Calculated properties

compound; space group; case; functional; calculated VBM–CBM gap [eV]
Nb2CSi; Imm2, No. 44; on the lattice of W2CSi; HSE; 0.0